DFT results

| Formula | Symmetry | System | Theory | Remark | Result |
|---|---|---|---|---|---|
| F-covered Ge(111) | - | reaction H2(g) + F* → H* + HF(g) (exchange with a surface group; the two bonds swap partners) at a surface Ge atom, 1.25 nm² cell | HSE06-D3(BJ)//r2SCAN+rVV10 with a CCSD(T) cluster correction | not checked against measurements | barrier height referenced to the adsorbed state 1.89 eV; ΔE‡ measured from the infinitely separated reactants 1.84 eV |
| hydrogen interstitial near the heterointerface of an amorphous HfO2 film on amorphous In3GaZn2O8 | - | distance to interface 2 = 6.2 Å, in a-HfO2, CN(O) = 1 at q = +1, CN(Hf) = 3 at q = -1 | HISS | one site in one model; one charge is only metastable; the same calculation in HSE06 missed its lab check | (+1/-1) charge transition level above the a-In3GaZn2O8 VBM 4.49 eV |
| CsCl-type MgPd | Pm-3m | r2SCAN structure | r2SCAN+SOC + Boltzmann transport with a constant relaxation time | the same calculation in r2SCAN missed its lab check on Hall coefficients for a constant mean free path; the lattice has imaginary phonons at 295 K in one or more functionals | ordinary low-field Hall coefficient R_H at 295 K (negative for electrons) -0.309 ×10⁻¹⁰ m³/C |
| La substituting for Zr at the 180° domain wall on (100) in ferroelectric orthorhombic (Pca2_1) ZrO2 | - | tetragonal order parameter of equal sign on both sides, polar layers in registry, charge q = -1, defect at (0, 0, 0) referred to the nonpolar parent cell, 51 Å² of wall per defect | PBEsol on r2SCAN+rVV10 geometries | not checked against measurements; the wall slides freely from some places; the fixed cell favours places midway through a step; uncorrected for its images' field, which can attract the wall | defect-to-DW binding energy (positive means attraction) 0.142 eV |
| initially bare amorphous InGaZnO4, after replacing 6.0 O per nm² by 2 Br each | - | removal of one surface atom as ZnBr2(g), 1.16 nm² cell | RPBE//r2SCAN+rVV10 | not checked against measurements; a rebuilt layer, which a real surface needn't reach; an upper bound; one patch of a glass that a learned potential made | minimum removal energy over the sites sampled, any ligands coming from the surface 1.08 eV |
| bare β-Ga2O3 (010) surface | - | F atom (in C5HF6O2; bonded to C; F-C 1.35 Å; one of 3 alike) of reacted hexafluoroacetylacetone (enol) (split into C5HF6O2 (on Ga and O) and H (on O)), adsorbed at a surface density of 0.73 × 10¹⁴ per cm² | PBEsol ΔSCF on r2SCAN+rVV10 geometries | not checked against measurements; the surface is metastable, as it has a lower form; other products may be lower | F 1s core-level shift vs. C-bonded F lying 1.35 Å from its non-hydrogen neighbour in gaseous Hhfac -1.11 eV |
| a-In–Ga–Zn–O with cation ratio In:Ga:Zn = 1:3:2 | - | In atom (bonded to 5 O; to 6 O without the defect; 2.47 Å from the defect) at an O vacancy (charge 0; the missing O was bonded to 1 In, 1 Ga and 1 Zn; nearest metals Zn at 1.5 Å, Ga at 1.6 Å, In at 2.5 Å, Ga at 3.1 Å and Ga at 3.1 Å) | r2SCAN | not checked against measurements; a learned potential made the glass; with the core hole its sign may differ | initial-state In 1s binding energy relative to the average for indium in the defect-free film 0.42 eV; initial-state ΔBE(In 1s) vs. the same atom without the defect 0.36 eV |
| the fifth transition state in the aqueous cleavage of the Ge-O bond of GeF3-OGe(OH)3 (a cluster model of GeO2) by H2O2 (keeping its O-O bond) | - | 3 further explicit waters, etchant at 1 mol/L, associative path; at this point: H transfer | B3LYP-D4/C-PCM | - | r(Ge–O_leaving) 2.004 Å; magnitude of the imaginary frequency ν‡ 480 1/cm |
| the second transition state in the aqueous cleavage of the Al-O bond of AlF2(H2O)-OAl(OH)2(H2O) (a cluster model of Al2O3) by HF2⁻ | - | 3 further explicit waters, etchant at 1 mol/L, a path on which the metal first binds the new group; at this point: Al-F forms and H transfer | B3LYP-D4/C-PCM | - | r(Al–O_leaving) 1.906 Å; magnitude of the imaginary frequency ν‡ 74 1/cm; internuclear distance of the nascent Al–F bond 2.845 Å; forming bond–leaving group bond angle 84 deg |
| ordered Sc0.125Al0.875N | Cm | tantalum replacing scandium, alloy with ordered site occupancies | r2SCAN | the spin is unsure | unpaired electron count at charge +2 0.0; unpaired electron count at charge +1 1; unpaired electron count at charge 0 2; unpaired electron count at charge -1 3; local magnetic moment on the Ta atom in charge state +1, within its PAW sphere 0.62 μB; local magnetic moment on the Ta atom in charge state 0, within its PAW sphere 1.15 μB |
| H-covered Si(001)-2×1 | - | reaction H* + H* → H2(g) (recombinative desorption) at neighbouring atoms of two dimers in one row (Si-H and Si-H), 2.36 nm² cell | RPBE//r2SCAN+rVV10 | not checked against measurements | ΔE_rxn (separated products) 2.09 eV; reaction energy ΔE before by-product desorption, products adsorbed 2.11 eV; E_des of the gaseous product -0.02 eV |
| a-In–Ga–Zn–O with cation ratio In:Ga:Zn = 1:1:4 | - | no defects introduced | LAK ΔSCF on r2SCAN geometries | such values missed their lab check; a learned potential made the glass | change in the mean binding-energy difference O 1s less In 3d (relative to crystalline In2O3, highest of 4 quenched samples) 0.19 eV; spread (1 SD) of the change in the mean O 1s − In 3d core-level binding energy separation among 4 quenched structures 0.07 eV; change in the mean binding-energy difference O 1s less Zn 2p (relative to crystalline ZnO, mean over 4 quenched samples) -0.29 eV; change in the mean binding-energy difference O 1s less Zn 2p (relative to crystalline ZnO, lowest of 4 quenched samples) -0.39 eV; change in the mean binding-energy difference O 1s less Zn 2p (relative to crystalline ZnO, highest of 4 quenched samples) -0.13 eV; spread (1 SD) of the change in the mean O 1s − Zn 2p core-level binding energy separation among 4 quenched structures 0.11 eV |
| reaction of adsorbed AlCl with adsorbed H to form adsorbed Al and adsorbed HCl on Co(0001) | - | - | optB88-vdW//rev-vdW-DF2 | this method puts whole depositions too far uphill | ΔE_rxn (species adsorbed separately) 2.26 eV |
| Rh(CO)3(a) → Rh(CO)2(a) + CO(a) on the rhodium (111) surface | - | - | r2SCAN+rVV10//rev-vdW-DF2 | this method puts whole depositions too far uphill; the slab's lower magnetic state isn't used | ΔE_rxn (species adsorbed separately) -0.18 eV |
| a-In–Ga–Zn–O with cation ratio In:Ga:Zn = 1:2:1 | - | Ga atom (bonded to 4 O; to 5 O without the defect; 3.65 Å from the defect) at interstitial H (charge -1; as a hydroxyl; nearest metals Ga at 2.4 Å, In at 2.5 Å, Ga at 2.8 Å, Ga at 2.9 Å and In at 3.0 Å) | r2SCAN | not checked against measurements; a learned potential made the glass; it may ionize in a larger cell; metals trap two of the electrons, and in HSE06 such forms are almost never as stable as charge +1; includes a lasting rearrangement of the glass; without the cell's charged background, about 0.2 eV higher per unit of positive charge; with the core hole its sign may differ | initial-state Ga 1s binding energy relative to the average for gallium in the defect-free film -0.10 eV; initial-state ΔBE(Ga 1s) vs. the same atom without the defect -0.04 eV |
| W (110), bare | - | reaction MoCl5 → MoCl4* + Cl* at a full inhibitor layer of 2,2,6,6-tetramethyl-3,5-heptanedione (enol) (bound by Hthd → C11H19O2* + ½ H2; 1.3 per nm²), less one molecule per cell,, 1.48 nm² supercell, gas pressure 10 Pa | transition-state theory on optB88-vdW//r2SCAN+rVV10 | not checked against measurements; an unconfirmed saddle; other bonds change too; with estimated vibrations | log k_b (base 10, backward reaction, s⁻¹) at 400 °C 7.2 |